rhombohedral BaSrZn2 (space group R3m) was studied in HSEsol, where its density of states within about 0.4 eV of the Fermi level equals 0.822 states/eV per atom. monoclinic La3Pt3InGaSn (space group Pm) was studied in LDA (VWN), where its density of states within about 0.4 eV of the Fermi level equals 0.580 states/eV per atom. Within TM, the neutral Mo vacancy (site 4 of 4) in orthorhombic Mo5Cr3N8 (space group Pmm2) (32-atom cell) is found to have a density of states within about 0.4 eV of the Fermi level of 0.450 states/eV per atom, a spin polarisation near the Fermi level of 20.47 %, a net spin moment of the cell of 7.229 μB and a largest spin moment on one atom of 2.085 μB. Within EV93, a neutral interstitial C atom in tetragonal Ca2Ni4ZnP3 (space group P-4m2) (30-atom cell) is found to have a density of states within about 0.4 eV of the Fermi level of 0.468 states/eV per atom.